Computed values

formula; symmetry; case; method; remark; result
free-standing (100) slab of polar orthorhombic (Pca21) Hf0.5Zr0.5O2 with 6 cation layers; -; c-axis polarization, alternating hafnium and zirconium planes, NH3 uptake of 2 per 26 Å² per side; LDA on r²SCAN+rVV10 geometries; not checked against measurements; "surface energy (mean of both faces, relative to the crystal and free NH3 at 0 K) 0.19 J/m²; energy relative to the bulk monoclinic (P21/c) phase and free NH3 at 0 K 94.2 meV per cation; energy of the crystal that it was cut from relative to the bulk monoclinic (P21/c) phase 43.3 meV per cation; energy change from the bare film (per NH3 taken up, negative if favorable) -1.297 eV"
a free-standing (110) film of 5 cation layers cut from cubic (fluorite, Fm-3m) CeO2; -; bare; HSE06 on r²SCAN+rVV10 geometries; not checked against measurements; "surface energy (mean of both faces) 1.19 J/m²; energy relative to the bulk cubic (fluorite, Fm-3m) phase 620.7 meV per cation; magnitude of the difference between its faces' vacuum levels 0.00 eV"
Ni-Al compound Ni2Al3; P-3m1, #164; (10-10) surface plane, outer planes as cut: AlNi/AlNi/Al/AlNi at depths of 0.0/1.2/2.3/3.5 Å, axes: 4.0 × 4.0 × 4.9 Å; optB88-vdW//rev-vdW-DF2; not checked against measurements; surface energy (at mid-range chemical potentials) 2.06 J/m²
free-standing (101) slab of polar orthorhombic (Pca21) HfO2 with 8 cation layers; -; polarization along c, 1 NH2⁻ adsorbed on the positive surface and 1 H⁺ on the negative surface per 36 Å² cell; LDA on r²SCAN+rVV10 geometries; not checked against measurements; "surface energy (mean of both faces, relative to the crystal and free NH3 at 0 K) 1.55 J/m²; energy relative to the bulk monoclinic (P21/c) phase and free NH3 at 0 K 487.9 meV per cation; energy of the crystal that it was cut from relative to the bulk monoclinic (P21/c) phase 48.6 meV per cation; energy change from the bare film (per pair of charges put on the faces, taking up NH3, negative if favorable) -2.993 eV"
hafnium silicide HfSi; Pnma, #62; (201) surface plane, outer planes as cut: Hf/Hf/HfSi/Si at depths of 0.0/0.1/0.7/1.4 Å, axes: 6.9 × 3.8 × 5.2 Å; rev-vdW-DF2; not checked against measurements; "surface energy (at mid-range chemical potentials) 2.73 J/m²; surface energy (Si-poor limit) 2.59 J/m²; surface energy (Si-rich limit) 2.86 J/m²"
free-standing rutile (P42/mnm) SnO2(110) slab with 4 cation layers; -; 2×1 cell, with 2 × (O replaced by 2 F) on each face per 43 Å² cell; LDA on r²SCAN+rVV10 geometries; not checked against measurements; "surface energy (mean of both faces, relative to the crystal and free HF and H2O at 0 K) -0.02 J/m²; energy relative to the bulk rutile (P42/mnm) phase and free HF and H2O at 0 K -7.8 meV per cation; energy change from the bare film (per O replaced by 2 F, taking up HF and giving off H2O, negative if favorable) -1.837 eV; magnitude of the difference between its faces' vacuum levels 0.00 eV"
IrAl; Pm-3m; (111) surface, outer planes as cut: Ir/Al/Ir/Al at depths of 0.0/0.9/1.7/2.6 Å; r²SCAN+rVV10//rev-vdW-DF2; not checked against measurements; surface energy (at mid-range chemical potentials) 3.38 J/m²
(210)-cut slab of B1-MgO (Fm-3m) with 11 cationic layers and vacuum on both sides; -; unpassivated; one-shot HSE06 on r²SCAN+rVV10 orbitals and geometries; not checked against measurements; "surface energy (mean of both faces) 1.74 J/m²; energy relative to the bulk rock salt (Fm-3m) phase 387.3 meV per cation"
6-cation-layer unsupported (001) slab of anatase TiO2 (space group I41/amd); -; 2×2 supercell, 3 NH3 adsorbed on each surface per 57 Å² cell; PBEsol on r²SCAN+rVV10 geometries; not checked against measurements; "surface energy (mean of both faces, relative to the crystal and free NH3 at 0 K) 0.38 J/m²; energy change from the bare film (per NH3 taken up, negative if favorable) -0.859 eV"
freestanding (100)-oriented monoclinic ZrO2 (P21/c) thin film with a thickness of 8 cation layers; -; unpassivated; r²SCAN on r²SCAN+rVV10 geometries; not checked against measurements; "surface energy (mean of both faces) 1.73 J/m²; energy relative to the bulk monoclinic (P21/c) phase 373.9 meV per cation; magnitude of the difference between its faces' vacuum levels 0.00 eV"
Ti5Si3; P63/mcm; (10-10) surface, outer planes as cut: Si2/Si2/Ti2/Ti2 at depths of 0.0/1.4/1.8/2.3 Å; rev-vdW-DF2; not checked against measurements; "surface energy (at mid-range chemical potentials) 3.67 J/m²; surface energy (Si-poor limit) 4.13 J/m²; surface energy (Si-rich limit) 3.22 J/m²"
7-cation-layer α-Ga2O3(01-12) slab (corundum, R-3c) in vacuum; -; indices defined for lattice constants 5.0, 5.0, 13.4 Å, nothing adsorbed; r²SCAN on r²SCAN+rVV10 geometries; not checked against measurements; "surface energy (mean of both faces) 1.72 J/m²; energy relative to the bulk β (C2/m) phase 437.1 meV per cation; energy of the crystal that it was cut from relative to the bulk β (C2/m) phase 28.6 meV per cation; magnitude of the difference between its faces' vacuum levels 1.33 eV"